With r2SCAN+rVV10, we obtain for RbAuI2 (C2/m) a magnetization M of 0.0 μB/atom.
With r²SCAN, we obtain for Dy2Hg2Sn (Immm) (remark: 4f moments left out) a magnetization M of 0.0 μB/atom.
With r2SCAN+rVV10, we obtain for tetragonal RbRh₂Bi₂ (I4/mmm, no. 139) a magnetization M of 0.0 μB/atom.
Calculations on monoclinic Tl₂PbInCl₅ (C2, no. 5) with optB86b-vdW yield a magnetization M of 0.0 μB/atom.
Calculations on Ca2AuGe (Amm2) with PBEsol yield a magnetization M of 0.0 μB/atom.
Calculations on cubic TiVReOs (F4̄3m, no. 216) with r²SCAN yield a magnetization M of 0.0 μB/atom.
With r2SCAN+rVV10, we obtain for BaTc3As3 (P63/m) a magnetization M of 0.0 μB/atom.
Calculations on Th2O(PO4)2 (Cmce) with r²SCAN yield a magnetization M of 0.0 μB/atom.
With r²SCAN, we obtain for trigonal Re₃B₂C (P3m1, no. 156) a magnetization M of 0.0 μB/atom.
Calculations on KPH2S4 (Fdd2) with r2SCAN+rVV10 yield a magnetization M of 0.0 μB/atom.
With r²SCAN, we obtain for monoclinic Cs₃Tl₅ (C2/c, no. 15) a magnetization M of 0.0 μB/atom.
Calculations on hexagonal Mg₃AuGa₅ (P6̄2m, no. 189) with r²SCAN yield a magnetization M of 0.0 μB/atom.